DFT results

1. K2MnSe2S in P-1: r2SCAN+rVV10 hole mass mh at 3 degrees from [01−1] 3.0 m0, mh at 6° to [100] 23 m0
2. C21H16NOP in P-1: r2SCAN+rVV10 formation energy from the elements -0.04 eV/atom
3. CrO24Sb3V6 in R3: r2SCAN+U me* (DOS) 1.4 m0, effective density of states in the conduction band at room temperature 4.4e+19 cm⁻³, ΔE to next CB (same spin) 0.27 eV, E_CBM(opposite spin) − E_CBM 0.07 eV, hole effective mass mp* 27 m0, valence-band density-of-states effective mass 11 m0
4. C20H30N8O8 in P-1: r2SCAN+rVV10 elastic modulus c45 -0.4 GPa, elastic modulus c46 -0.6 GPa, elastic modulus c56 0.7 GPa
5. MgRh6Sb4 in P-6m2, 121Sb Mössbauer spectrum: r2SCAN average isomer shift relative to InSb 2.09 mm/s
6. PtScZr2 in Immm: r2SCAN DOS at the Fermi level 0.62 per eV per atom
7. Ni4Sc3Y in R-3m: r2SCAN color coordinate L* 69, CIE 1976 a* coordinate 3, b* value 0.00, chroma in the CIE L*a*b* colour space 3
8. ClCsF2Ge in P21/m: r2SCAN+rVV10 number of electrons in occupied 5p states per Cs atom 6.0, DOS-weighted average of E − E_VBM over occupied Cs 5p states -6.77 eV, number of electrons in occupied 4s states per Ge atom 1.6, DOS-weighted average of E − E_VBM over occupied Ge 4s states -4.66 eV, number of electrons in occupied 4p states per Ge atom 1.2, DOS-weighted average of E − E_VBM over occupied Ge 4p states -3.23 eV
9. Cu4MgY in F-43m: r2SCAN zz component of the Y electric-field-gradient tensor in its principal axis system 0.00 ×10²¹ V/m², zz component of the Mg electric-field-gradient tensor in its principal axis system 0.00 ×10²¹ V/m², zz component of the Cu electric-field-gradient tensor in its principal axis system -4.46 ×10²¹ V/m², η of the EFG at Cu 0.00, absolute value of eQV_zz/h at the copper nucleus 23.7 MHz, max. NQR freq. (Cu) 11.9 MHz
10. Bi3Ca5O in I4/mcm: r2SCAN+rVV10 elastic modulus c11 78.0 GPa, elastic modulus c12 19.3 GPa, elastic modulus c13 27.3 GPa, elastic modulus c33 72.8 GPa, elastic modulus c44 36.4 GPa, elastic modulus c66 4.1 GPa
11. TmAuIn in P-62m: r2SCAN bare plasma frequency ωpl 3.56 eV, root-mean-square Fermi velocity 6.02 ×10⁵ m/s, product of electrical resistivity ρ and carrier mean free path λ 24.6 ×10⁻¹⁶ Ω m², minimum unscreened plasma frequency 1.83 eV, largest principal plasma frequency 5.60 eV, ρ0λ along the best axis 10.7 ×10⁻¹⁶ Ω m²
12. Bi2Sb3TeY6 in C2/m: r2SCAN+rVV10 average QTAIM charge of Y 1.72 e, average QTAIM charge of Bi -1.71 e, average QTAIM charge of Sb -1.82 e, average QTAIM charge of Te -1.46 e
13. BaKO7Si2Y in P21/c: r2SCAN theoretical Eg 5.49 eV
14. Sc4NiIr3 in I4/mmm: r2SCAN bare plasma frequency ωpl 3.67 eV, root-mean-square Fermi velocity 4.61 ×10⁵ m/s, product of electrical resistivity ρ and carrier mean free path λ 18.3 ×10⁻¹⁶ Ω m², minimum unscreened plasma frequency 3.22 eV, largest principal plasma frequency 4.43 eV, ρ0λ along the best axis 14.6 ×10⁻¹⁶ Ω m²
15. Al5ScTi2 in I4/mmm: r2SCAN ε2 at 0.5 eV excluding the intraband (Drude) term 45, ε2 at 0.75 eV excluding the intraband (Drude) term 33, ε2 at 1 eV excluding the intraband (Drude) term 42, ε2 at 1.25 eV excluding the intraband (Drude) term 38, ε2 at 1.5 eV excluding the intraband (Drude) term 35, ε2 at 2 eV excluding the intraband (Drude) term 22
16. AgAuLa2Mg4 in Amm2: r2SCAN (remark: metallic, and in good metals electrons carry most of the heat) B/G 2.04, speed of longitudinal sound waves 3.89 km/s, sound velocity vT (shear mode) 2.12 km/s, average elastic wave velocity vm 2.36 km/s, T_Debye 240 K, minimum lattice thermal conductivity 0.53 W/m-K
17. Ni3AgSi6 in R-3m: r2SCAN shear modulus μ 68.9 GPa, modulus of elasticity in tension 179 GPa, Poisson's ratio (μ) 0.30, crystallographic density Dx 5.44 g cm⁻³, bulk modulus −V(∂P/∂V) 147 GPa, universal elastic anisotropy (AU) 0.71
18. Ca2Cu2Zn3 in C2/m: r2SCAN shear modulus μ 27.8 GPa, modulus of elasticity in tension 72.1 GPa, Poisson's ratio (μ) 0.30, crystallographic density Dx 5.07 g cm⁻³, bulk modulus −V(∂P/∂V) 56.3 GPa, universal elastic anisotropy (AU) 1.2
19. Ti3V2Al3 in Immm: r2SCAN net magnetic moment μ 0.00 μ_B/atom
20. CdMn2O6Sn in R3: r2SCAN+U atomic volume 11.5 Å3/atom
21. MnSe2 (manganese diselenide) in R-3m: r2SCAN+rVV10 average Bader volume per Mn atom 10.1 Å³, average Bader volume per Se atom 27.2 Å³
22. La7Pt4Rh in Cm: r2SCAN 5d-projected local density of states at the Fermi level per eV per lanthanum atom 0.80, 4f-projected local density of states at the Fermi level per eV per lanthanum atom 0.090, 4d-projected local density of states at the Fermi level per eV per rhodium atom 0.11, 5d-projected local density of states at the Fermi level per eV per platinum atom 0.072
23. Co2Ge3Se3 in R-3: r2SCAN shifted to the HSE06 gap theoretical excess of the optical onset over the energy gap 0.20 eV, direct absorption onset at α = 10 μm⁻¹ 2.17 eV, direct optical absorption coefficient α at λ = 589 nm 7.9 per μm, ideal solar cell efficiency for a 0.5 μm thick absorber with direct absorption only 26.4 %
24. Er3Na3Te8Th in R-3m: r2SCAN+rVV10 electron effective mass in the ab plane 0.45 m0, me* along c 0.72 m0